DFT results

Rb2NaMnF6 [I4/mmm], (100) surface, 8.8 Å film
functional: r2SCAN+rVV10
max. atomic spin moment ms: 3.428 μB

orthorhombic AgCNS, W_Ag, on 1 of 8 sublattice sites
functional: DFT-PBEsol
remark: doubtful: the result may have an error that comes from the set-up or the analysis
max. atomic spin moment ms: 0.250 μB

H2Cu3O2F4 [P21/c, No. 14]
functional: r2SCAN+D3(BJ)
remark: not the ground state
max. atomic spin moment ms: 0.759 μB

BaH4O2Br2 [C2/c, No. 15], N_O, on 1 of 16 sublattice sites
functional: DFT-HSE06
remark: doubtful: two programs disagree under PBEsol
max. atomic spin moment ms: 0.302 μB

AgNiO2, thin film exposing the (100) face, ca. 10 Å thick, in the ordered crystal's own setting, outermost O sites occupied by S
functional: HISS
max. atomic spin moment ms: 1.026 μB

RbK2OsO4 [I-4m2, No. 119], (100) slab, d_slab = 15.8 Å
functional: rMS-RPBEl
max. atomic spin moment ms: 0.648 μB

SbFeO2F2 [C2/c]
functional: DFT-r2SCAN
max. atomic spin moment ms: 4.075 μB

TiMn2O6 [P-31m, No. 162], (10-10) slab, d_slab = 16.5 Å
functional: PBEsol+U
remark: not the ground state
max. atomic spin moment ms: 2.956 μB

RbRuF6 [R-3m, No. 166], (11-20) slab, d_slab = 11.7 Å
functional: SOGGA
max. atomic spin moment ms: 2.068 μB

RbScSe2O6 [P63mc, No. 186], Cl_O (4-fold site), on 1 of 24 sublattice sites
functional: DFT-HSE06
remark: doubtful
max. atomic spin moment ms: 0.182 μB

Cu2FeGeSe4 [Fmm2]
functional: HSE12s
max. atomic spin moment ms: 3.554 μB

CrAlF6 [R-3, No. 148]
functional: optB88-vdW
max. atomic spin moment ms: 2.719 μB

BaCoO2 [P3121]
functional: r2SCAN+rVV10
max. atomic spin moment ms: 2.450 μB

RbFeS2O8 [P-3, No. 147]
functional: PBEsol+U
remark: not the ground state
max. atomic spin moment ms: 4.285 μB

In2MnTeO8 [Cmmm]
functional: BEEF-vdW
max. atomic spin moment ms: 2.804 μB

NpOI [P4/nmm, No. 129], two-dimensional structure, 1 ML
functional: r2SCAN+D3(BJ)
max. atomic spin moment ms: 3.356 μB